DFT results

A (100) slab of orthorhombic NiPdSi2 (Pmn21, orthorhombic) (film thickness 6.8 Å) was studied in revPBE, where its DOS within ~0.2 eV of E_F equals 0.423 states/eV per atom.
A neutral Sn vacancy (site 2 of 2) in a sheet of Sn3PbO4 (32-atom cell) was studied in GGA-PBEsol (remark: doubtful), where its valence band maximum below the vacuum level equals 5.3 eV.
Within MACE-MPA-0+D3(BJ) (machine-learned potential), spinel Y2CdSe4 (Fd-3m) is found to have a frequency of the highest optical mode at Γ in the computed cell of 218.7 cm^-1.
Within PBE+D3(BJ), monoclinic AuLiI4 (P21/c, monoclinic) is found to have a mean interlayer distance of 6.369 Å.
A (11-20) slab of gamma-molybdenum monocarbide (film thickness 7.2 Å) was studied in PET-OMat-S (machine-learned potential), where its specific surface energy equals 3.5 J m-2.
monoclinic Mo2W2Ta (C2/m, monoclinic) was studied in r2SCAN meta-GGA, where its V/N equals 16 Å³/atom.
Within GGA-PBEsol, a 2D sheet of monoclinic TlAuI4 (P21/c, monoclinic) (number of layers: 2) is found to have an E_vac − E_CBM of 5.5 eV.
orthorhombic Sn4Pt (Ccce, orthorhombic) was studied in r2SCAN meta-GGA, where its DOS within ~0.4 eV of E_F equals 0.309 states/eV per atom.
Within GGA-PBEsol, a (010) slab of orthorhombic VTiS2 (Pmc21, orthorhombic) (film thickness 11.6 Å) is found to have a mean nearest-neighbour (NN) spacing of 2.320 Å, a vertical distance between the film's topmost and bottommost nuclei of 10.48 Å and a min. internuclear distance of 2.262 Å.
Within r2SCAN meta-GGA, Ga substituting for Si in ZrSiC2 (R3m) (1 in 7) is found to have a length of lattice vector a of 3.335 Å, a c-axis length of 16.84 Å, an average distance from the dopant site to its 4 nearest neighbors of 2.152 Å and a relative change in mean atomic volume of 1.229 %.
A (111) slab of fcc zirconium (film thickness 5.1 Å) was studied in r2SCAN meta-GGA, where its DOS within ~0.2 eV of E_F equals 1.833 states/eV per atom.
Within GGA-PBE, a (111) slab of bcc iron (film thickness 9.8 Å) is found to have a total magnetic moment per atom of 2.4 μ_B/atom.
A (11-20) slab of rhombohedral GaIn2ScN4 (R-3m, rhombohedral) (film thickness 4.8 Å) was studied in GGA-PBEsol, where its calculated energy gap equals 0.0 eV.
A (10-10) slab of trigonal MoVN2 (P-3m1, trigonal) (film thickness 4.8 Å) was studied in GGA-PBEsol, where its mean nearest-neighbour (NN) spacing equals 2.011 Å, its vertical distance between the film's topmost and bottommost nuclei equals 3.664 Å and its min. internuclear distance equals 1.967 Å.
The (010) surface of MgZn3O4 (Amm2) (7.9 Å film) was studied in PBE+D3, where its E_vac − E_CBM equals 5.8 eV.
A (110) slab of thortveitite (scandium disilicate) (film thickness 15.2 Å) was studied in PBEsol0, where its calculated direct gap E_g,dir equals 6.945 eV.
Within revTPSS, rhombohedral NaLiSbNbO6 (R3, rhombohedral) (remark: doubtful: it includes the strain energy of another functional's geometry) is found to have a ΔE_mix vs. R3 Li2SbNbO6 and R3 Na2SbNbO6 of 20.94 meV/atom.
A sheet of Sb2Se3 (Pnma) (2 layers) was studied in PBE+D3(BJ), where its cleavage energy equals 0.6 J m-2.
tetragonal In4La3Cl (I4/mcm, tetragonal) was studied in r2SCAN+D4, where its calculated energy gap equals 0.0 eV.
Within PBE+D3(BJ), a 2D sheet of monoclinic PtSnS4 (C2/m, monoclinic) (1 ML) is found to have a calculated energy gap of 1.6 eV.
Within vdW-DF-C09, trigonal CdMg2Cl6 (P-31m, trigonal) is found to have a ΔE_mix vs. P-3m1 MgCl2 and P-3m1 CdCl2 of 5.194 meV/atom.
Within GGA-PBEsol, a (110) slab of tetragonal ordered Sc0.5In0.5N (P4/mmm, tetragonal) (film thickness 11.4 Å) is found to have a valence band maximum below the vacuum level of 3.8 eV.
Within GGA-PBEsol, copper substituting for zinc (CuZn) (site 2 of 2) in rhombohedral Zn2MgO3 (R3, rhombohedral) (1 out of 8) is found to have a net spin magnetic moment per cell of 0.998 μ_B and a maximum local spin moment of 0.590 μ_B.
IrSbTe (Pca21) was studied in MACE-MPA-0 (machine-learned potential), where its ΔE_f equals -0.4 eV atom⁻¹.
Zinc substituting for aluminum (ZnAl) (site 1 of 3) in rhombohedral ordered Ga0.5Al1.5O3 (R3, rhombohedral) (1 out of 12) was studied in GGA-PBEsol, where its substitutional energy equals 6.2 eV.
tetragonal Hf3Si2 (P4/mbm, tetragonal) was studied in SevenNet-0 (machine-learned potential), where its V/N equals 18 Å³/atom.
Within SevenNet-l3i5 (machine-learned potential), a (110) slab of orthorhombic NiCoRuGe6 (Imm2, orthorhombic) (film thickness 9.8 Å) is found to have a specific surface energy of 0.8 J m-2.
trigonal Nb6CN2 (P312, trigonal) was studied in DFT-LDA, where its DOS within ~0.4 eV of E_F equals 0.363 states/eV per atom.
Within GGA-PBE, the (001) surface of VW2Si6 (Fmmm) (13.6 Å film) is found to have a specific surface energy of 2.3 J m-2.
A 2D sheet of molybdomenite (lead selenite) (number of layers: 2) was studied in DFT-LDA, where its E_vac − E_CBM equals 3.0 eV.
A 2D sheet of rhombohedral antimony telluride (Sb2Te3) (R-3m, rhombohedral) (1 ML) was studied in HSE06 hybrid DFT, where its E_vac − E_CBM equals 4.1 eV.
Within r2SCAN meta-GGA, a (001) slab of rock-salt scandium nitride (film thickness 8.9 Å) (remark: doubtful: it includes the strain energy of another functional's geometry) is found to have a specific surface energy of 1.3 J m-2.